compound & symmetry & method & r2SCAN gap with SOC [eV] \\
\hline
C$_{12}$H$_{26}$Cl$_2$N$_2$O$_4$Pd & P$\bar{1}$ & r2SCAN + spin-orbit coupling & 2.43 \\
AsCaO$_6$V & P$\bar{3}$1c & r2SCAN + spin-orbit coupling & 1.97 \\
AuI$_4$KO$_{12}$ & C2 & r2SCAN + spin-orbit coupling & 2.67 \\
K$_4$O$_8$P$_2$Pd & C2/m & r2SCAN + spin-orbit coupling & 2.42 \\
ordered Ba$_{0.25}$Sr$_{0.25}$Ca$_{0.5}$Te & P2/m & r2SCAN + spin-orbit coupling & 1.64 \\
CaO$_3$Pd & Cmcm & r2SCAN + spin-orbit coupling & 1.09 \\
Na2TlAgF6 & R3 & r2SCAN + spin-orbit coupling & 1.23 \\
Li$_3$YI$_6$ (lithium yttrium iodide) & C2 & r2SCAN + spin-orbit coupling & 3.15 \\